Within rev-vdW-DF2 on r2SCAN+rVV10 geometries, single K atom on free-standing monolayer 1H-MoSe₂ with a V_MoSe6 vacancy complex (one Mo and its six Se neighbours missing) (remark: not checked against measurements; the empty opening is metastable; leaving the opening costs more) is found to have a permeation barrier across the sheet, referenced to the landing site of 0.84 eV.

Within rev-vdW-DF2 on r2SCAN+rVV10 geometries, a single carbon atom on a suspended single-layer 1H-WSe₂ membrane with one selenium atom missing from its upper side (remark: r2SCAN+rVV10 missed the one such barrier measured; bonds of the sheet break open; only between two bound sites, not for getting free; partly strain, at r2SCAN+rVV10's lattice constant) is found to have an above-to-below crossing barrier from the landing site of 4.90 eV and a barrier for passage through the layer for an atom arriving from below, measured from where it lands of 0.74 eV.

Within rev-vdW-DF2 on r2SCAN+rVV10 geometries, one P atom on free-standing monolayer h-BN with an O-substituted single B vacancy (its 3 rim atoms replaced by O) (remark: r2SCAN+rVV10 missed the one such barrier measured; bonds of the sheet break open; the atom probably desorbs more easily than it passes; assumes that the spin changes freely; partly strain, at r2SCAN+rVV10's lattice constant) is found to have an activation energy for crossing the sheet from the site where it lands of 1.94 eV.

Within rev-vdW-DF2 on r2SCAN+rVV10 geometries, one Sc atom on a free-standing octahedral (1T) PtS₂ monolayer missing one S atom from its upper face (remark: not checked against measurements; from below, a trap on the path costs more to leave) is found to have a crossing barrier from the upper face to the lower face, with the landed adatom as initial state of 1.56 eV and a bottom-to-top penetration barrier (Eb) from the as-landed adsorbed state of 1.11 eV.

Within rev-vdW-DF2 on r2SCAN+rVV10 geometries, free-standing monolayer 1T-PtSe₂ with one Pt vacancy and one adsorbed Ga atom (remark: not checked against measurements; a trap on the path costs more to leave; from below, a trap on the path costs more to leave; leaving the opening costs more) is found to have a crossing barrier from the upper face to the lower face, with the landed adatom as initial state of 0.02 eV and a bottom-to-top penetration barrier (Eb) from the as-landed adsorbed state of 1.13 eV.

one Sr atom on free-standing monolayer 1H-MoSe2 with one Mo vacancy was studied in r2SCAN+rVV10 (remark: not checked against measurements; a trap on the path costs more to leave; leaving the opening costs more), where its permeation barrier across the sheet, referenced to the landing site equals 0.92 eV.

one Cs atom on free-standing pristine monolayer InSe was studied in r2SCAN+rVV10 (remark: not checked against measurements), where its permeation barrier across the sheet, referenced to the landing site equals 3.16 eV.

one Re atom on free-standing monolayer 1H-MoS2 with O in place of both S atoms of one column was studied in rev-vdW-DF2 on r2SCAN+rVV10 geometries (remark: not checked against measurements; a trap on the path costs more to leave), where its permeation barrier across the sheet, referenced to the landing site equals 1.70 eV.

Within RPBE on r2SCAN+rVV10 geometries, one Sr atom on free-standing monolayer 1H-WS2 with two neighbouring empty S columns (remark: not checked against measurements) is found to have a permeation barrier across the sheet, referenced to the landing site of 5.61 eV.